At the r²SCAN level, Zn on Ru's site in amorphous Ru72B28 (mean over sites) (remark: this method missed its lab check; a learned potential made the glass; other atoms move most in some hops; some hops end in hardly any well; some hops differ from the host atom's; sites were chosen for an easy hop of the host's atom) shows a relative activation energy for vacancy hopping vs Ru (barrier difference less binding) of -0.63 eV.
At the HSE level, a complex of a missing O atom and Al substituting for Ti (v_O–Al_Ti) in tetragonal O₃SrTi (space group I4/mcm) (charge +2, spin 1/2, on the O site with 4 Sr and 2 Ti at a mean 2.49 Å, about C1 symmetry, nucleus: Sr with 12 O at 2.65 to 2.91 Å, 2.79 Å from the atom with the most spin) (remark: some of the distortion may be the host's own; the isotropic part lacks core polarization) shows a ⁸⁷Sr principal hyperfine coupling constant of smallest magnitude of 3.71 MHz, a ⁸⁷Sr principal hyperfine coupling constant of intermediate magnitude of 3.91 MHz and a ⁸⁷Sr principal hyperfine coupling constant of largest magnitude of 4.56 MHz.
At the TASK on r2SCAN geometries level, α-Ga2O3 (R-3c) with Hf on 6.25% of the Ga sites (2.6×10²¹ cm⁻³) (periodic array of neutral dopants, at the undoped r2SCAN lattice, no spin-orbit coupling) (remark: not checked against measurements) shows a no. of mobile electrons per dopant atom of 1.
At the r²SCAN level, tantalum substituted for silicon at the coincidence interface between silicon-terminated CoSi₂(111) and beta-Si₃N₄(0001) (interfacial solute density of one atom per 0.49 nm², 4:1 surface cells in coincidence at 0°, Si₃N₄ side strained by -1.2% and -1.2%) (remark: not checked against measurements; an idealized interface, with no sites tried inside the Si3N4; depends on the coverage, as the cell is narrow; the fracture surfaces are metastable; holds only for this coverage, as the guest rebuilds the face; includes a transfer of charge that parted faces wouldn't have) shows a surface segregation energy from a substitutional site in bulk CoSi₂ to the Si₃N₄ fracture surface (negative if favorable) of 0.34 eV.
At the ωB97X-D3(BJ) level, the transition state of the gas-phase abstraction MoH2(EtCp)2 + H → MoH2(cyclo[C(CH2CH2)CHCHCHCH])(EtCp) + H2 (doublet pathway) shows an imag. freq. (abs. value) of 1379 cm^-1, an overall charge on the first reactant's atoms by Hirshfeld (stockholder) partitioning of 0.04 e and a net spin population (α − β) on the first reactant moiety of 0.62.
According to RPBE//r2SCAN+rVV10, the ligand transfer F* + Htfac → tfac* + HF (tfac = trifluoroacetylacetonate), which hands tfac to a top Li atom (originally bonded to 5 F) on (100) surface of LiF (cell area 1.18 nm²) (remark: r2SCAN+rVV10 missed its lab check on barriers; a higher saddle may lie on the way; a lower path may exist; the barrier may be largely the molecule's release from another site; the saddle may be that of another motion) has a reaction barrier with respect to the adsorbed reactant of 1.50 eV, an apparent activation barrier relative to the separated reactants of 1.95 eV and a reverse barrier from the adsorbed products of 0.20 eV.
According to HISS + transition-state theory with a kT/h prefactor, an As_2O≡Ga• centre near the interface of Al₂O₃ on cation-terminated In₀.₅Ga₀.₅As(001) (0.5 Å into the In0.5Ga0.5As from interface 2, the lower cation-terminated (001) face of In0.5Ga0.5As against Al2O3, total charge 0, reaction: Ga-H + NH3 → Ga-NH2 + H2) (remark: one path at one site in one model; not checked against measurements) has a log10(k_forward [s⁻¹]), ZPE included, at 125 °C of -6.5, a log10(k_forward [s⁻¹]), ZPE included, at 400 °C of 1.7, a log10 k_−1 (k_−1 in s⁻¹, reverse step, ZPE-corrected) at 125 °C of -3.9 and a log10 k_−1 (k_−1 in s⁻¹, reverse step, ZPE-corrected) at 400 °C of 3.2.
According to r2SCAN+rVV10, the band of the bend of OH bonded to Si (mixed with the Si-O stretch of OH bonded to Si; the higher in wavenumber of 2 such; one mode per cell) at the reacting site before the step O-HfCl3* + NH3 → O-HfCl2(NH2)* + HCl (earlier: HfCl4 binds at O-H and loses Cl as HCl) on α-cristobalite SiO₂(101) slab bearing 4.9 single silanols (≡Si-OH) per square nanometer of surface (simulation cell of 1.6 nm²) has a participation of the named motion in the band of 58 %.
At the RPBE on r2SCAN geometries level, Ge diffusion via vacancies in trigonal NTa₂ (space group P3̄1m) (replacing tantalum, with a tantalum-site vacancy as its partner) (remark: the same calculation in r2SCAN missed its lab check) shows an activation energy for diffusion with a frozen-in vacancy concentration of 2.62 eV.
At the PBEsol on HSE06 geometries level, a Mo interstitial (Moᵢ) in 4H-CSi (4H polytype, charge +1, spin 1/2, about C3v symmetry, nucleus: Si with 4 C at 1.86 to 1.89 Å, 4.91 Å from the atom with the most spin, mean of 3 alike) (remark: the isotropic part lacks core polarization) shows an isotropic hyperfine interaction with the ²⁹Si nucleus of -7.34 MHz and a ²⁹Si anisotropic HFCC A_aniso (A∥ = A_iso + 2A_aniso) of -0.43 MHz.
At the GGA-PBEsol level, α-In₂Se₃-type monolayer In₂SeTe₂ (Se-In-Te-In-Te, bottom to top) (polar starting point (bottom metal in tetrahedra, top metal in octahedra), relaxed) (remark: not checked against measurements; rough, as the gap is nearly or fully closed; another form is lower than the polar one) shows a VB edge position relative to E_vac on the upper side of -5.289 eV and an EC − E_vac,top of -5.373 eV.
According to r2SCAN+rVV10, a surface O atom (bonded to H and Zr; accepting an H bond from O; 0.4 Å above the adsorbate-free surface's top heavy atom) beside intact adsorbed 1,3-dimethylimidazol-2-ylidene on hydroxylated (1̄11) surface of monoclinic ZrO₂ with 4.5 bridging OH groups per nm² (areal coverage of 0.75 per square nanometer) (remark: a bond of the surface opens) has a d_O-H of 0.96 Å, a d_O-Zr of 2.06 Å and an accepted H-bond length (H···acceptor, O donor) of 2.25 Å.
According to r²SCAN, W diffusion via vacancies in trigonal Al₃Ni₂ (space group P3̄m1) (replacing nickel, with a nickel-site vacancy as its partner) (remark: not checked against measurements; an upper bound; activation energies built on it missed their lab check) has a barrier to migration parallel to the (001) plane of 2.58 eV, an Em (3D), upper bound of 3.23 eV and an E_saddle,max (solute hops) − E_min (solute–vacancy pair) of 2.22 eV.
At the ωB97M-V/SMD//B3LYP-D4 level, the aqueous cleavage of the B-O bond of B(OH)2-OSi(OH)3 (a cluster model of borosilicate glass) by HF2⁻ (4 further explicit waters, etchant at 1 mol/L, associative path) (remark: this method missed its lab check) shows a gas-phase ΔEel part of the activation Gibbs energy at 25 °C of -80.1 kJ mol⁻¹, a continuum solvation contribution to the Gibbs energy of activation at 25 °C of 42.3 kJ mol⁻¹, a zero-point energy contribution to the Gibbs free energy of activation at 25 °C of 14.7 kJ mol⁻¹, a thermal enthalpy component of the free energy barrier at 25 °C of -5.8 kJ mol⁻¹ and an entropy term (-TΔS) of the free energy barrier at 25 °C of 66.4 kJ mol⁻¹.
According to RPBE on r2SCAN geometries, Ti diffusion via vacancies in cubic CZr (space group Fm3̄m) (replacing zirconium, with a zirconium-site vacancy as its partner) (remark: not checked against measurements; a lower path may be missing; activation energies built on it missed their lab check) has an Em (3D) of 5.04 eV and an E_saddle,max (solute hops) − E_min (solute–vacancy pair) of 4.69 eV.
At the LAK on r2SCAN geometries level, an In atom (bonded to 5 O; 3.93 Å from the defect) at interstitial H (charge -1; as a hydroxyl; nearest metals Zn at 2.3 Å, Zn at 2.4 Å, Zn at 2.5 Å, Zn at 2.6 Å and In at 2.8 Å) in a-InGaZnO (In:Ga:Zn = 2:1:3) (remark: such values missed their lab check, which had only other elements; a learned potential made the glass; metals trap two of the electrons, and in HSE06 such forms are almost never as stable as charge +1; includes a lasting rearrangement of the glass) shows a C_Q(¹¹⁵In) of 387 MHz.